Ca6SO2Br6 (P-31m, no. 162), on the lattice of Ca6SO2Cl6; r²SCAN+D3(BJ); mean electron mass 0.69 electron masses
Ba5N2SeS (Cm, no. 8); HSE06; volume 30 Å³ per atom
BiTaSrO6 (P312, no. 149); MACE-MPA-0 (machine-learned potential); shear modulus (Hill average) 34.98 GPa; Young's modulus (Hill average) 91.15 GPa; elastic constant C11 182.8 GPa; elastic constant C12 98.52 GPa; elastic constant C13 41.09 GPa; elastic constant C33 72.86 GPa
Hg3MgSeTe3 (P3m1, no. 156); r2SCAN; bulk modulus 41 GPa
BiCoNb3 (P21/m, no. 11); r2SCAN; volume 19 Å³ per atom
GaAlPd5Ca (Cmmm, no. 65); PET-OMAD-S (machine-learned potential); transverse speed of sound in a polycrystal 2.394 km/s; elastic Debye temperature 320.7 K
Li2GeBr4 (I4/mmm, no. 139); LDA; hole mass (harmonic mean over directions) 0.155 m_e
HfTiMoPd (P4mm), +3.6% biaxial strain in the (001) plane; LDA+SOC; calculated band gap 0.0 eV
Zr2Hf3N4 (C2/m, no. 12), at 7.5 GPa; MS2; density of states within about 0.2 eV of the Fermi level 0.347 states/eV per atom
Co2Zr8N (C2/m, no. 12); PBEsol; volume 18 Å³ per atom
InSbS (C2/m, no. 12); r²SCAN+D3(BJ); energy of formation -0.5 eV per atom
AlCuHf4 (P4/mmm, no. 123), on the lattice of Ti4CuAl; optB88-vdW; density of states within about 0.2 eV of the Fermi level 0.651 states/eV per atom